the asymmetric 52.2° grain boundary (5 -11 3)/(-5 -9 7) (Σ31) in bcc W was studied in PBEsol+SOC + Landauer transport (remark: the same calculation in r2SCAN missed its lab check), where its specific resistance equals 1.57 fΩ m², its mean electron reflection probability (incident from the (5 -11 3) grain) equals 55.5 %, its mean electron reflection probability (incident from the (-5 -9 7) grain) equals 55.0 % and its Landauer conductance per area equals 0.3509 ×10¹⁵ S/m².